r2SCAN run on rock-salt TbSe (Fm-3m, cubic) finished: interband ε2 (0.5 eV) = 3.6, interband ε2 (0.75 eV) = 1.9, interband ε2 (1 eV) = 1.8, interband ε2 (1.25 eV) = 1.7, interband ε2 (1.5 eV) = 1.6, interband ε2 (2 eV) = 1.3
r2SCAN run on Mg4AgIn2 (Cmmm, orthorhombic) finished: interband ε2 (0.5 eV) = 99, interband ε2 (0.75 eV) = 68, interband ε2 (1 eV) = 34, interband ε2 (1.25 eV) = 28, interband ε2 (1.5 eV) = 25, interband ε2 (2 eV) = 21
r2SCAN run on fcc In finished: interband ε2 (3 eV) = 4.1, interband ε2 (5 eV) = 0.86
r2SCAN run on Sc2MgPd2 (Immm, orthorhombic) finished: interband ε2 (3 eV) = 9.5, interband ε2 (5 eV) = 8.7
r2SCAN run on Mg2Ir6B (Fm-3m) finished: interband ε2 (0.5 eV) = 130, interband ε2 (0.75 eV) = 79, interband ε2 (1 eV) = 49, interband ε2 (1.25 eV) = 33, interband ε2 (1.5 eV) = 20, interband ε2 (2 eV) = 24
r2SCAN run on ZrCuGeAs (P4/nmm, tetragonal) finished: interband ε2 (0.5 eV) = 46, interband ε2 (0.75 eV) = 38, interband ε2 (1 eV) = 27, interband ε2 (1.25 eV) = 22, interband ε2 (1.5 eV) = 22, interband ε2 (2 eV) = 19
r2SCAN run on Mg2Pd2Au7 (Immm, orthorhombic) finished: interband ε2 (3 eV) = 10, interband ε2 (5 eV) = 5.1
r2SCAN run on BaRh2GeAs (I4mm, tetragonal) finished: interband ε2 (3 eV) = 9.1, interband ε2 (5 eV) = 6.5
r2SCAN run on Ca3AuGa3Sn2 (P-62m, hexagonal) finished: interband ε2 (3 eV) = 12, interband ε2 (5 eV) = 4.6
r2SCAN run on PrPt5 (P6/mmm, hexagonal) finished: interband ε2 (0.5 eV) = 52, interband ε2 (0.75 eV) = 40, interband ε2 (1 eV) = 53, interband ε2 (1.25 eV) = 38, interband ε2 (1.5 eV) = 31, interband ε2 (2 eV) = 25
r2SCAN run on Zr12PdZn3 (P4/mmm) finished: interband ε2 (0.5 eV) = 101, interband ε2 (0.75 eV) = 62, interband ε2 (1 eV) = 49, interband ε2 (1.25 eV) = 43, interband ε2 (1.5 eV) = 37, interband ε2 (2 eV) = 23
r2SCAN run on HfRh5P (P4/mmm) finished: interband ε2 (0.5 eV) = 68, interband ε2 (0.75 eV) = 51, interband ε2 (1 eV) = 33, interband ε2 (1.25 eV) = 27, interband ε2 (1.5 eV) = 22, interband ε2 (2 eV) = 19